Calculated properties

PBE0-D3(BJ)//ωB97X-D3(BJ) predicts that the gas-phase dissociation WOCl3 → WCl3 + O (remark: not checked against measurements) has a BDE(0 K) of 6.83 eV.
B2GP-PLYP-D3(BJ)//ωB97X-D3(BJ) gives the gas-phase bond fission of COBr2 yielding CBr2 + O (remark: not checked against measurements) a BDE(0 K) of 7.28 eV.
PBE0-D3(BJ)//ωB97X-D3(BJ) gives the gas-phase bond fission of TiCl4(NH3) yielding TiCl3(NH3) + Cl (remark: not checked against measurements) a BDE(0 K) of 3.19 eV.
CCSD(T)//ωB97X-D3(BJ) predicts that the gas-phase dissociation RuCl2Br → RuCl2 + Br (remark: not checked against measurements) has a BDE(0 K) of 1.88 eV.
r²SCAN-D4//ωB97X-D3(BJ) gives the gas-phase dissociation Sn(tBu)(NMe2) → Sn(NMe2) + tBu (remark: not checked against measurements) a BDE(0 K) of 1.63 eV.
r²SCAN-D4//ωB97X-D3(BJ) gives the gas-phase dissociation ZnCl2(thf) → ZnCl(thf) + Cl (thf: tetrahydrofuran) (remark: not checked against measurements) a BDE(0 K) of 4.60 eV.
CCSD(T)//ωB97X-D3(BJ) predicts that the gas-phase dissociation ClOF → ClO + F (remark: not checked against measurements) has a BDE(0 K) of 1.54 eV.
ωB97M-V//ωB97X-D3(BJ) gives the gas-phase bond fission of C2F5Cl yielding CF3CFCl + F (parent molecule: chloropentafluoroethane) (remark: not checked against measurements) a BDE(0 K) of 4.98 eV.
ωB97M-V//ωB97X-D3(BJ) predicts that the gas-phase bond fission of GaHF yielding GaF + H (remark: not checked against measurements) has a BDE(0 K) of 0.78 eV.
ωB97M-V//ωB97X-D3(BJ) predicts that the gas-phase bond fission of WO2(OH) yielding WO(OH) + O (remark: not checked against measurements) has a BDE(0 K) of 7.11 eV.
B2GP-PLYP-D3(BJ)//ωB97X-D3(BJ) predicts that the gas-phase dissociation Si(OH)2(OEt) → Si(OH)2 + OEt (remark: not checked against measurements; a structure keeps a stray imaginary mode) has a BDE(0 K) of 2.88 eV.
PBE0-D3(BJ)//ωB97X-D3(BJ) predicts that the gas-phase dissociation AlMe(iBu) → Al(iBu) + CH3 (remark: not checked against measurements) has a BDE(0 K) of 2.05 eV.